formula  symmetry  theory  result
C14H10BrMnN2O3S  P-1  r2SCAN+SOC  valence-band spin-splitting energy 0.00 meV; valence-band spin-splitting constant 0.00 eV Å; spin-splitting energy ΔE (CB) 0.00 meV; coefficient α of the linear-in-k spin splitting in the conduction band 0.00 eV Å
V2CrMn3  P4/mmm, tetragonal  r2SCAN  mean Bader charge on vanadium atoms 0.55 e; mean Bader charge on chromium atoms 0.18 e; mean Bader charge on manganese atoms -0.43 e
Ti4SiC2S  P-6m2, hexagonal  r2SCAN  enthalpy of formation -1.13 eV/atom
CrP4O12  C2/c, monoclinic  r2SCAN+U  Cr 3d orbital occupancy per atom 3.9; centroid of the occupied Cr 3d PDOS (E_VBM = 0) -3.04 eV; P 3p orbital occupancy per atom 1.1; centroid of the occupied P 3p PDOS (E_VBM = 0) -6.25 eV; O 2p orbital occupancy per atom 4.9; centroid of the occupied O 2p PDOS (E_VBM = 0) -3.62 eV
K2CuPt2O6  C2/m, monoclinic  r2SCAN+U  Cu-projected spin moment magnitude from a calculation with spin-orbit coupling 0.71 Bohr magnetons; total spin moment M_spin with spin–orbit coupling (SOC) 1.00 μB per formula unit
TiTaMnFe  F-43m, cubic  r2SCAN  bare plasma frequency ωpl 3.52 eV; vF,rms 5.20 ×10⁵ m/s; product of resistivity and mean free path 22.0 ×10⁻¹⁶ Ω m²
Bi2FeTiO6  Pm  r2SCAN+U  electron effective mass along c 0.36 m₀; b-axis electron effective mass 0.42 m₀; electron mass parallel to the a-axis 0.46 m₀
C12H16CdN2O8  C2/m  r2SCAN+rVV10  C 2p orbital occupancy per atom 2.6; centroid of the occupied C 2p PDOS (E_VBM = 0) -4.61 eV; O 2p orbital occupancy per atom 4.9; centroid of the occupied O 2p PDOS (E_VBM = 0) -3.03 eV